DFT results

Calculations on Y3Ir2In3 [P-62m] with r2SCAN yield a net spin moment of 0.00 μB per atom.
With optB86b-vdW, we obtain for TiS3 [P21/m] a net spin moment of 0.00 μB per atom.
Calculations on CsCl-type ScPd with r2SCAN+rVV10 yield a net spin moment of 0.00 μB per atom.
Calculations on Fe2Te4O11 [P21/c] with r2SCAN+U yield a net spin moment of 0.00 μB per atom.
Calculations on MgVO3 [Cmcm] with r2SCAN yield a net spin moment of 0.00 μB per atom.
With HSE06+D3, we obtain for YIn7Sb24S48 [Cm] a net spin moment of 0.00 μB per atom.
Calculations on Ag3Au5 [Cmmm] with r2SCAN+rVV10 yield a net spin moment of 0.00 μB per atom.
With r2SCAN, we obtain for U [Cmcm] a net spin moment of 0.00 μB per atom.
With r2SCAN, we obtain for Y16CuW7O48 [P1] (remark: the magnetic order is undecided) a net spin moment of 0.01 μB per atom.
With r2SCAN, we obtain for La3AlO6 [Cmc2_1] a net spin moment of 0.00 μB per atom.
With r2SCAN, we obtain for PtZnGe [F-43m] a net spin moment of 0.00 μB per atom.
Calculations on Li2CaSiO4 [I-42m] with r2SCAN+rVV10 yield a net spin moment of 0.00 μB per atom.
With r2SCAN, we obtain for TiRuAs [Ima2] (remark: the magnetic order is undecided) a net spin moment of 0.10 μB per atom.
Calculations on MgHg2Cd2Te5 [Cm] with r2SCAN+rVV10 yield a net spin moment of 0.00 μB per atom.
With r2SCAN, we obtain for Fe5Ni4 [I4/mmm] a net spin moment of 1.87 μB per atom.
With r2SCAN+rVV10, we obtain for UH2I2 [P-3m1] a net spin moment of 0.00 μB per atom.
With optB86b-vdW, we obtain for osbornite (TiN) a net spin moment of 0.00 μB per atom.
With r2SCAN+rVV10, we obtain for AuCd7Sb16 [I222] a net spin moment of 0.00 μB per atom.
Calculations on Pb24CuSn7Te32 [R3m] with r2SCAN+rVV10 yield a net spin moment of 0.00 μB per atom.
Calculations on Ag32Sn7WSe32 [Cm] with r2SCAN+rVV10 (remark: the magnetic order is undecided) yield a net spin moment of 0.03 μB per atom.
With r2SCAN, we obtain for Rb2Cr2O7 [C2/c] a net spin moment of 0.00 μB per atom.
Calculations on GdIBr2 [C2/m] with rev-vdW-DF2 yield a net spin moment of 0.00 μB per atom.
Calculations on ThCr2Si2-type LaNi2As2 with r2SCAN yield a net spin moment of 0.00 μB per atom.
Calculations on Hf5Ge4 [Pnma] with r2SCAN yield a net spin moment of 0.00 μB per atom.